First-principles data

We ran PBE0-D3(BJ) on gaseous HfFCl3 and found that its distance from the central Hf to the ligand F atom is 1.871 angstrom, its distance from the central Hf to the ligand Cl atom is 2.309 angstrom, its central Hf atomic charge from intrinsic atomic orbitals is 1.43 e and its atoms-in-molecules (AIM) charge of the central Hf atom is 2.53 e.
When the activated complex of the gas-phase reaction in which SiH4 silylates HfF4 to yield Hf(SiH3)F3 and HF (reaction path with spin multiplicity 1) is calculated with ωB97X-D3(BJ), the bond-breaking Hf···F distance is 2.21 angstrom, the MBO(Hf–F) for the breaking bond is 0.39, the bond-breaking H···Si distance is 2.00 angstrom, the MBO(H–Si) for the breaking bond is 0.25, the forming Hf–Si bond length is 2.85 angstrom and the MBO of the forming Hf–Si bond is 0.65.
We ran ωB97X-D3(BJ) on the first-order saddle point for formation of HfF3 and HF from HfF4 and atomic H via gas-phase abstraction (on the doublet potential energy surface) and found that its bond-breaking Hf···F distance is 2.22 angstrom, its MBO(Hf–F) for the breaking bond is 0.38, its forming H–F bond length is 1.10 angstrom and its MBO of the forming H–F bond is 0.51.
We ran ωB97X-D3(BJ) on the pre-reactive complex for gas-phase ligand exchange between HfF4 and Zn(C2H5)2 to form Hf(C2H5)F3 and Zn(C2H5)F (spin multiplicity 1) and found that its d(Hf–F) for the bond broken by the reaction is 1.94 angstrom, its Mayer bond order for the hafnium–fluorine bond that undergoes cleavage in the reaction is 0.87, its d(Zn–C) for the bond broken by the reaction is 2.01 angstrom, its Mayer bond order for the zinc–carbon bond that undergoes cleavage in the reaction is 0.76, its distance between the Hf and C atoms that become bonded in the reaction is 2.64 angstrom and its bond order (Mayer) of the Hf–C bond formed on going from reactants to products is 0.26.
When the gas-phase reaction HfCpCl3 + SiF(OSiH3)3 → HfCpCl2F + SiCl(OSiH3)3 (second reactant: a molecular model of a fluoride; surface modeled: silica) is calculated with ωB97X-D3(BJ), the Hf–F internuclear separation for the new bond in the first-listed product is 1.91 angstrom, the Mayer bond order of the new Hf-F bond in the first product is 1.02, the Hirshfeld charge of Hf in the first product is 0.64 e, the Si-Cl distance (new bond, second product) is 2.06 angstrom, the BO_Mayer(Si–Cl) of the new bond in product 2 is 1.12 and the partial atomic charge (Hirshfeld) of the reaction-center Si in product 2 is 0.57 e.
When an intermediate in the gas-phase exchange of ligands between HfF4 and SiH2Cl2 to give HfHF3 and SiHCl2F (singlet spin state, old bonds retained alongside the new) is calculated with ωB97X-D3(BJ), the d(Hf–F) for the bond broken by the reaction is 2.32 angstrom, the Mayer bond order for the hafnium–fluorine bond that undergoes cleavage in the reaction is 0.24, the d(Si–H) for the bond broken by the reaction is 1.69 angstrom, the Mayer bond order for the silicon–hydrogen bond that undergoes cleavage in the reaction is 0.51, the distance between the Hf and H atoms that become bonded in the reaction is 1.99 angstrom and the bond order (Mayer) of the Hf–H bond formed on going from reactants to products is 0.42.
When an intermediate of the gas-phase insertion HfF4 + SiH2 → Hf(SiH2F)F3 (singlet, with both the old and the new bonds) is calculated with ωB97X-D3(BJ), the d(Hf–F) for the bond broken by the reaction is 2.17 angstrom, the Mayer bond order for the hafnium–fluorine bond that undergoes cleavage in the reaction is 0.38, the distance between the Hf and Si atoms that become bonded in the reaction is 2.78 angstrom, the bond order (Mayer) of the Hf–Si bond formed on going from reactants to products is 0.37, the distance between the Si and F atoms that become bonded in the reaction is 1.80 angstrom and the bond order (Mayer) of the Si–F bond formed on going from reactants to products is 0.65.
When gaseous HfF3(NH2) (name: amidotrifluorohafnium) is calculated with ωB97X-D3(BJ), the distance from the hafnium centre to a ligand fluorine atom is 1.918 angstrom, the distance between the hafnium and nitrogen atoms is 2.022 angstrom, the smallest angle between two Hf–F bonds at the same Hf atom is 108 degrees, the widest angle at hafnium between two Hf–F bonds is 114 degrees, the smallest fluorine–hafnium–nitrogen angle is 108 degrees and the largest ∠F–Hf–N is 110 degrees.
We ran ωB97X-D3(BJ) on gaseous HfFCl3⁺ (doublet, cation of: trichlorofluorohafnium) and found that its distance between the hafnium and fluorine atoms is 1.857 angstrom, its length of the shortest bond between central Hf and ligand Cl is 2.270 angstrom, its center-to-ligand d_max(Hf–Cl) is 2.400 angstrom, its smallest angle between two Hf–Cl bonds at the same Hf atom is 68 degrees, its widest angle at hafnium between two Hf–Cl bonds is 116 degrees and its smallest chlorine–hafnium–fluorine angle is 116 degrees.
When gaseous HfF⁺ (singlet, cation of: hafnium monofluoride) is calculated with ωB97X-D3(BJ), the distance between the hafnium and fluorine atoms is 1.811 angstrom.
We ran PBE0-D3(BJ) on gaseous HfF3Cl and found that its distance from the central Hf to the ligand F atom is 1.881 angstrom, its distance from the central Hf to the ligand Cl atom is 2.324 angstrom, its central Hf atomic charge from intrinsic atomic orbitals is 1.81 e and its atoms-in-molecules (AIM) charge of the central Hf atom is 2.73 e.
When gaseous HfF2(OH)2 (name: difluorodihydroxohafnium) is calculated with ωB97X-D3(BJ), the distance from the hafnium centre to a ligand fluorine atom is 1.921 angstrom, the distance from the hafnium centre to a ligand oxygen atom is 1.917 angstrom, the F–Hf–F angle is 108 degrees, the F–Hf–O interatomic angle is 109 degrees and the O–Hf–O angle is 112 degrees.